Nb4CoAl (#124)
functional: r²SCAN
formation energy: -0.14 eV per atom

PdBe12 (#139)
functional: r²SCAN
spin polarisation of the current, negative for the minority spin: 0.0 %
lowest plasma frequency of any direction: 3.60 eV
highest plasma frequency of any direction: 4.65 eV
resistivity times mean free path: 20.8 10⁻¹⁶ Ω m²
product of resistivity and mean free path along the best axis: 15.6 10⁻¹⁶ Ω m²
resistivity times mean free path, along the worst axis: 25.0 10⁻¹⁶ Ω m²

Ag2SiP2 (#122)
functional: r2SCAN+rVV10
volume: 18.1 Å³ per atom

CsCl-type thallous chloride
functional: r2SCAN, of the electrons alone, at long wavelengths
birefringence: 0.000
refractive index: 2.262
measured: refractive index 2.247 (at 589 nm, 298 K)

Tl2MoO4 (Pna21)
functional: HSE06
computed band gap: 3.98 eV

Li2AuBi (Fm-3m)
functional: r2SCAN, for the best-conducting or the mean polarisation
remark: above a zero of ε1 at 1.33 eV that is too damped to count
energy of the lowest plasmon for the best-conducting or the mean polarisation: 11.25 eV

LiSr(CO3)F (#174)
functional: HSE06
computed band gap: 6.38 eV

CuSnSbSe3 (#31)
functional: r²SCAN
density: 5.49 g/cm³
energy above competing phases: 16 meV/atom
cohesive energy: 3.20 eV/atom

MgZr2N2I4 (#12)
functional: r2SCAN+rVV10
density: 5.20 g/cm³
energy above competing phases: 149 meV/atom
cohesive energy: 4.61 eV/atom

Rh2O3(II)-type gallia
functional: r²SCAN
formation energy: -2.01 eV per atom
measured: Ga2O3 (C2/m): formation enthalpy -1105 kJ/mol, or -2.291 eV/atom

Ca3Au3SnAs2 (#189)
functional: PBEsol, quasi-harmonic to first order
mean linear thermal expansion at 300 K by PBEsol: 20.0 10⁻⁶/K
mean Grüneisen parameter at 300 K by PBEsol: 2.36

TlPt2Se3 (#166)
functional: HSE06
computed band gap: 1.39 eV